First-principles data

formula & system & functional & remark & result \\
\hline
amorphous SiO$_{2}$ surface bearing 4.1 OH groups per nm² & reaction O-[C5H13O2Si]* + RuCp2 → O-Ru(C5H5)* + [C5H13O2Si]C5H5 (RuCp2 = bis(cyclopentadienyl)ruthenium) at a full inhibitor layer of trimethoxy(propyl)silane (bound by Si(nPr)(OMe)3 + H* → SiC5H13O2* + CH4O; 2.8 per nm²), 1.45 nm² cell, gas at 10 Pa & transition-state theory on HSE06-D3(BJ)//r2SCAN+rVV10 & not checked against measurements; from a constrained structure, not a true saddle; one patch of a glass that a learned potential made; the slab has a lower form; with estimated vibrations & Arrhenius activation energy of the reaction from the adsorbed state (250 °C) 5.55 eV; log10 of the rate constant of the reaction from the adsorbed state in s⁻¹ (250 °C) -41.9; log10 of the reaction probability per collision (250 °C) -54.1 \\
amorphous Si3N4 with 4.3 NH2 and 4.3 NH per nm² & reaction N-H* + MoO2Cl2 → N-MoO2Cl* + HCl at a full inhibitor layer of butanoic acid (bound by nPrCOOH + NH2* → C4H7O2* + NH3; 4.3 per nm²), less one molecule per cell,, 1.16 nm² cell, gas at 10 Pa & transition-state theory on ωB97M-V//r2SCAN+rVV10 & not checked against measurements; its edge-sharing tetrahedra may be unusually reactive; one patch of a glass that a learned potential made; the slab has a lower form; with estimated vibrations & Arrhenius activation energy of the reaction from the adsorbed state (400 °C) 1.52 eV; log10 of the rate constant of the reaction from the adsorbed state in s⁻¹ (400 °C) 1.9; log10 of the reverse rate constant in s⁻¹ (400 °C) 9.6; log10 of the reaction probability per collision (400 °C) -9.3 \\
bare Ru(0001) & reaction Si(OH)(OtBu)3 → C12H27O4Si* + H* (by O-H scission; Si(OH)(OtBu)3 = tris(tert-butoxy)(hydroxy)silane), 1.01 nm² cell, gas at 10 Pa & transition-state theory on rev-vdW-DF2//r2SCAN+rVV10 & this method missed its lab check on sticking probabilities; crowded by its periodic images; with estimated vibrations & Arrhenius activation energy of the reaction from the adsorbed state (250 °C) 0.32 eV; log10 of the rate constant of the reaction from the adsorbed state in s⁻¹ (250 °C) 9.0; log10 of the reverse rate constant in s⁻¹ (250 °C) 1.9; log10 of the reaction probability per collision (250 °C) 0.0 \\
amorphous Al$_{2}$O$_{3}$ surface bearing 7.2 OH groups per nm² & reaction O-H* + MoCl5 → O-MoCl4* + HCl at a full inhibitor layer of pyrrole (bound by pyrrole + OH* → C4H4N* + H2O; 2.7 per nm²), 1.11 nm² cell, gas at 10 Pa & transition-state theory on r2SCAN+rVV10 & not checked against measurements; from a constrained structure, not a true saddle; one patch of a glass that a learned potential made; the slab has a lower form; the true top may be higher; with estimated vibrations & Arrhenius activation energy of the reaction from the adsorbed state (400 °C) 0.53 eV; log10 of the prefactor of the reaction from the adsorbed state in s⁻¹ (400 °C) 13.2; log10 of the rate constant of the reaction from the adsorbed state in s⁻¹ (400 °C) 9.2; log10 of the reaction probability per collision (400 °C) -0.2 \\
clean Cu(111) surface & reaction RuCp2 → C10H9Ru* + H* (by C-H scission; RuCp2 = bis(cyclopentadienyl)ruthenium) at a full inhibitor layer of acetylacetone (enol) (bound by Hacac → C5H7O2* + ½ H2; 2.7 per nm²), less one molecule per cell,, 1.48 nm² cell, gas at 10 Pa & transition-state theory on rev-vdW-DF2//r2SCAN+rVV10 & not checked against measurements; the inhibitors move aside, over an unknown barrier; with estimated vibrations & Arrhenius activation energy of the reaction from the adsorbed state (250 °C) 1.32 eV; log10 of the rate constant of the reaction from the adsorbed state in s⁻¹ (250 °C) 0.0; log10 of the reverse rate constant in s⁻¹ (250 °C) 4.9; log10 of the reaction probability per collision (250 °C) -9.3 \\